First-principles data

compound & space group & system & functional & remark & result \\
\hline
Pt$_2$NbMg (110) surface & P4/mmm & film 10.1 angstroms in thickness & DFT-r2SCAN & - & density of states N(E) averaged over approximately E$_F$ ± 0.2 eV 0.579 states/eV per atom \\
B-Ta$_2$O$_5$ & C2/c & Ga$_{\mathrm{Ta}}$, 25% Ga doping & DFT-r2SCAN & - & total magnetic moment per cell 2 μB; maximum spin magnetic moment on a single atom 0.777 μB \\
Pa$_3$P$_4$ & I$\bar{4}$3d & neutral V$_{\mathrm{Pa}}$, periodic cell with 28 atoms & optB88-vdW & - & density of states N(E) averaged over approximately E$_F$ ± 0.4 eV 1.243 states/eV per atom \\
TaAs$_2$ (110) surface & I4/mmm & film 9.6 angstroms in thickness & DFT-r2SCAN & - & work function Φ 4.2 eV \\
Sc6As5Se & C2/m & - & r²SCAN-L & doubtful: it includes the strain energy of another functional's geometry & formation energy -1.6 eV per atom \\
InCd$_6$CuO$_8$ & P$\bar{4}$2m & Na$_{\mathrm{Cd}}$ (site 3 of 3), 1/12 substitution & DFT-PBEsol & - & energy of substitution -0.5 eV \\
RhInF$_6$ & R$\bar{3}$ & Ir$_{\mathrm{Rh}}$, 1/4 substitution & WC & doubtful: it includes the strain energy of another functional's geometry & energy of substitution 0.8 eV \\
RbO4I & I41/a & - & DFT-HSE06 & doubtful: two programs disagree under PBEsol & formation energy -0.7 eV per atom \\
TiCdK$_2$O$_4$ & I$\bar{4}$ & Ti-site vanadium, 1/4 substitution & PBEsol+U & - & total magnetic moment per cell 1 μB; maximum spin magnetic moment on a single atom 0.912 μB \\
AlGa$_3$Sc$_2$N$_6$ & C2/m & - & DFT-r2SCAN & - & average electron effective mass 0.60 m_e \\
Mo$_6$V & R$\bar{3}$m & neutral v$_{\mathrm{Mo}}$ (next to 5 Mo and 3 V), periodic cell with 28 atoms & HSE12s & - & density of states N(E) averaged over approximately E$_F$ ± 0.4 eV 0.501 states/eV per atom \\
AgRhBa$_2$N & P4/mmm & P$_{\mathrm{N}}$, 1/6 substitution & DFT-HSE06 & - & density of states N(E) averaged over approximately E$_F$ ± 0.4 eV 0.354 states/eV per atom \\
BiTeS2O & P4/nmm & - & DFT (LDA) & - & density of states N(E) averaged over approximately E$_F$ ± 0.4 eV 0.191 states/eV per atom \\
TiTa$_2$C$_3$ & Pmmm & N$_{\mathrm{C}}$ (site 2 of 4), 8.33% N doping & DFT-r2SCAN & - & a 3.125 Å; b-axis length 4.417 Å; unit-cell parameter c 9.372 Å; avg. dopant–NN distance (6 neighbors) 2.256 Å; change in cell volume per atom -0.268 % \\
InCu$_3$Se$_4$ (100) surface & I$\bar{4}$2m & film 14.0 angstroms in thickness & DFT-HSE06 & - & density of states N(E) averaged over approximately E$_F$ ± 0.2 eV 0.458 states/eV per atom \\
Cs2K2Na4TeSe3 & Pm & - & MACE-MPA-0 (machine-learned potential) & - & polycrystalline transverse sound velocity 1.693 km s⁻¹; θ$_D$^el 173.8 K \\
NiFe$_2$Mn & P$\bar{6}$m2 & - & PBEsol+DMFT & - & largest paramagnetic-state d-shell local moment at long times 2.902 μB; max. instantaneous d moment 3.283 μB \\
AuRuNb$_6$ & Pm$\bar{3}$ & neutral V$_{\mathrm{Nb}}$, 32-atom supercell, referenced to the pure elements & BEEF-vdW & doubtful: it includes the strain energy of another functional's geometry & E$_{form}$ 2.8 eV \\
ZnAuTi$_4$C$_2$ (11$\bar{2}$0) surface & P$\bar{6}$m2 & film 6.1 angstroms in thickness & r²SCAN+SOC & - & work function Φ 3.3 eV \\
Sn$_4$TeS$_7$ & - & neutral V$_{\mathrm{Sn}}$ (next to 6 S) in a sheet, periodic cell with 36 atoms & DFT-r2SCAN & - & height difference Δz between the highest and lowest atoms 4.031 Å; mean radial shift ⟨Δr⟩ of the defect's first neighbours (negative if inward) -0.249 Å; max. displacement of host atoms 0.842 Å \\
CoTi$_3$S$_6$ & R$\bar{3}$ & neutral V$_{\mathrm{Ti}}$ (site 1 of 2), periodic cell with 30 atoms & DFT-PBEsol & - & density of states N(E) averaged over approximately E$_F$ ± 0.4 eV 0.464 states/eV per atom; maximum spin magnetic moment on a single atom 0.159 μB \\
Pd$_3$Fr$_2$Te$_4$ (110) surface & Fmmm & film 8.9 angstroms in thickness & DFT-PBEsol & - & work function Φ 3.5 eV \\
Zn$_3$Zr$_4$Hf & P4/mmm & - & HSE03 & - & density of states N(E) averaged over approximately E$_F$ ± 0.4 eV 0.647 states/eV per atom \\
MoWSSe$_3$ & Pmm2 & - & DFT-HSE06 & - & calculated largest eigenvalue gap in the neighborhood of the Fermi level 1.533 eV; calculated energy gap between occupied and unoccupied states 1.533 eV \\
MnLiF$_4$ & P2$_1$/c & - & LDA+U & - & maximum spin magnetic moment on a single atom 3.708 μB \\
Co$_3$IrSi$_2$ & Pmc2$_1$ & - & DFT-r2SCAN & - & density of states N(E) averaged over approximately E$_F$ ± 0.4 eV 0.586 states/eV per atom; spin polarisation of the electronic states near the Fermi level -38.56 %; maximum spin magnetic moment on a single atom 1.399 μB \\
Y12Ni6Sn & Im-3 & neutral Sn-on-Ni antisite, 38-atom cell, from the pure elements & r²SCAN+rVV10 & - & E$_{form}$ -0.3 eV \\
PbSn$_4$Se$_5$S & C2/m & - & DFT-PBEsol & - & volume 27 Å³/atom \\
AuSnBi2 & Pmmn & - & DFT-PBEsol & - & density of states N(E) averaged over approximately E$_F$ ± 0.2 eV 0.470 states/eV per atom \\
Zr$_5$Te$_6$ & P$\bar{3}$m1 & Sb$_{\mathrm{Zr}}$ (site 1 of 4), 1/15 substitution & DFT-r2SCAN & - & energy of substitution 3.1 eV \\
WRh2Co & Amm2 & Cu substituting for Co, 1 in 8 & GAM & - & density of states N(E) averaged over approximately E$_F$ ± 0.4 eV 0.689 states/eV per atom; spin polarisation of the electronic states near the Fermi level -15.34 %; total magnetic moment per cell 6.057 μB; maximum spin magnetic moment on a single atom 1.180 μB \\
spinel Sc$_2$MgSe$_4$ & Fd$\bar{3}$m & neutral Mg$_{\mathrm{i}}$, 28-atom supercell, referenced to the pure elements & rSCAN & doubtful: it includes the strain energy of another functional's geometry & E$_{form}$ 0.9 eV \\